Simulation summary

CuAl2 (I4/mcm), C16 structure, in tension along [110], other stresses relaxed by r²SCAN (remark: past the first instability in r2SCAN) → lateral strain ε_lat normal to the plane containing the load axis and [001] at 5% longitudinal tensile strain -1.4 %, lateral strain ε_lat normal to the plane containing the load axis and [001] at 7.5% longitudinal tensile strain -2.3 %, lateral strain ε_lat normal to the plane containing the load axis and [001] at 10% longitudinal tensile strain -3.5 %, lateral strain ε_lat normal to the plane containing the load axis and [001] at 12.5% longitudinal tensile strain -4.7 %
otherwise H-covered Si(111), band of the symmetric Ge-H stretch of GeH3 bonded to Si (2 modes per cell) at the reacting site after the step Ge2H6(g) → GeH3* + GeH3* (at two neighbouring top atoms (bare Si and bare Si)), 1.2 nm² cell by GGA-PBEsol (remark: the product may have lower forms) → average interatomic distance in the bonds that stretch 1.537 Å
bare Cu(111), C atom (bonded to 2 H, N and C; one of 2 alike) of intact adsorbed ethylenediamine, coverage 1.14 per nm² by RPBE ΔSCF on r2SCAN+rVV10 geometries (remark: not checked against measurements; the hole is probably overscreened in this small cell) → core-level C 1s binding-energy shift (relative to C bonded to 2 H, N and C in gaseous ethylenediamine, after adding the adsorbate-free surface's work function) 0.06 eV
hydroxylated α-Al2O3(0001) surface with 15.3 bridging OH groups per nm², band of the O-H stretch of OH bonded to two Al (the higher in wavenumber of 2 such; 3 modes per cell) at the reacting site before the step Ru(chd)(CO)3 → Ru(chd)(CO)2* + CO (chd = 1,3-cyclohexadiene), A_cell = 1.4 nm² by GGA-PBEsol (remark: not checked against measurements; rough, from few k-points) → infrared band strength per cell, summed over the two in-plane axes 14 km/mol
monoclinic hafnium(IV) oxide (P2_1/c), nearest-neighbor Ca_Hf–Ta_Hf pair, charge -2, spin 1/2, about C1 symmetry, nucleus: O with 1 Hf at 1.98 Å, 1 Ta at 1.99 Å and 1 Ca at 2.33 Å, 1.99 Å from the atom with the most spin by r2SCAN on HSE06 geometries → integrated spin magnetization in the atom's Voronoi volume 0.039 electrons
In-Ga-Zn oxide (amorphous, 1:4:1 metal atomic ratio), Ga atom (bonded to 4 O at 1.82 to 1.85 Å) (the higher in coupling of 2 such), undefected host, quenched structure no. 4 by HSE06 on r2SCAN geometries (remark: such values missed their lab check; a learned potential made the glass) → C_Q (e²qQ/h) of ⁷¹Ga 13.5 MHz
N in place of O at the head-to-tail 90° domain wall on (101) in tetragonal PbTiO3, charge -1, defect at (0.5, 0, 0.5) of the non-polar parent's cell, one defect per 89 Å² of wall by r2SCAN on r2SCAN+rVV10 geometries (remark: not checked against measurements; a lower bound) → DW migration barrier, defect-free, same wall area 0.047 eV
cubic scandium sesquioxide, nearest-neighbor Zr_Sc–Vac_O pair, charge +1, on the Sc site with 6 O at 2.08 to 2.16 Å, atom: Zr with 5 O at 2.06 to 2.15 Å, part of the defect by r2SCAN ΔSCF (remark: such values missed their lab check, which had only other elements) → ΔEB(Zr 3d) relative to Zr_Sc (q = +1) -1.03 eV, initial-state term of ΔEB(Zr 3d) (reference: Zr on the Sc site, defect charge +1) -0.37 eV, final-state contribution to the Zr 3d core-level shift relative to Zr on the Sc site in charge state +1 -0.66 eV